First-principles data

formula  symmetry  case  theory  result
MnFe2Pd2Ni7  Pmm2  +1.6% uniaxial strain along [010]  SevenNet-l3i5 (machine-learned potential)  energy difference ΔE with respect to the unstrained lattice 1.280 meV per atom; tension-positive uniaxial stress 2.173 GPa
HfSSe  -  ultrathin sheet, -1% biaxial strain in its plane  PBEsol  energy difference ΔE with respect to the unstrained lattice 2.468 meV per atom; mean in-plane 2D stress (positive = tensile) -0.984 N/m
rhombohedral Sc4AlN5  R-3m, #166  -2.4% biaxial strain in the (0001) plane  PET-MAD-S 1.6 (machine-learned potential)  energy difference ΔE with respect to the unstrained lattice 20.75 meV per atom; mean in-plane stress σ∥ (positive = tensile) -13.54 GPa
YSc2N3  I4/mmm  +1.6% biaxial strain in the (001) plane  PET-OMat-S (machine-learned potential)  energy difference ΔE with respect to the unstrained lattice 7.201 meV per atom; mean in-plane stress σ∥ (positive = tensile) 5.479 GPa